Simulation summary

Q: What does r²SCAN+rVV10 give for SnZnO2 [P4mm, no. 99] (pressure: 4 GPa)?
A: The hole effective mass mh* harmonically averaged over directions is 0.506 mₑ.

Task: estimate the MACE-MPA-0 (machine-learned potential) result for Sr3HfTi2O9 [P-3m1].
Answer: ΔEf -3.37 eV atom⁻¹

Task: estimate the GGA-PBE result for alpha-Sn [Fd-3m].
Answer: ν_VRH 0.262, Vickers hardness (empirical model) 3.060 GPa, polycrystalline longitudinal sound velocity 3.424 km s⁻¹, shear sound speed (polycrystalline) 1.946 km s⁻¹ and θD from the mean sound velocity 193.6 K
In experiments on it, the Debye temperature is 210 K (gray). In experiments on Sn (I41/amd), the Poisson's ratio is 0.33 (293 K, annealed), the Vickers hardness is 5 kgf/mm², or 0.049 GPa, the longitudinal speed of sound is 3380 m/s (293 K) and the transverse speed of sound is 1.67 km/s (293 K, isotropic solid).

Task: estimate the PET-MAD-S 1.6 (machine-learned potential) result for a two-dimensional crystal of platinum ditelluride (PtTe2) (uniaxial Δa/a0 = +0.75%, with a the shortest lattice vector).
Answer: energy difference ΔE with respect to the unstrained lattice 0.407 meV/atom and σ2D (uniaxial, tensile positive) 0.369 N/m

Q: What does GGA-PBE give for HgCd2Mg2Se5 [P3m1, no. 156]?
A: The ΔEf is -0.78 eV atom⁻¹.

Task: estimate the GGA-PBEsol result for alpha-titanium (remark: without LO-TO splitting).
Answer: highest Γ-point phonon frequency 196 1/cm

Task: estimate the r²SCAN result for Fe4TbSm3O12 [P-42m, no. 111] (remark: 4f levels left out).
Answer: calculated k-mesh bandgap (can be wider than the actual bandgap, values under 0.1 eV given as 0) 1.91 eV

Q: What does GGA-PBEsol give for Al2AgCo [P4/mmm, no. 123] (biaxially strained by -3% in the (001) plane, cell otherwise fixed) (remark: without LO-TO splitting)?
A: The highest Γ-point phonon frequency is 370 1/cm.

Task: estimate the revPBE result for CuPt-ordered GaInP2 [R3m, no. 160] (remark: doubtful: it includes the strain energy of another functional's geometry).
Answer: ΔEf -0.31 eV atom⁻¹

Q: What does SevenNet-l3i5 (machine-learned potential) give for TaIrCoNi [Pmmm]?
A: The atomic volume is 13.3 Å3/atom.

Task: estimate the HSE06@PBE result for ZnCd4Te5 [Cm, no. 8].
Answer: calculated energy band gap 1.58 eV
Experiment gives Cd0.8Zn0.2Te (alloy, F-43m) an optical gap of 1.57 eV (300 K, transmission cut-on energy, optical transmission).

Task: estimate the PBE0 result for ZrHfCl4F4 [P2, no. 3].
Answer: calculated energy band gap 6.16 eV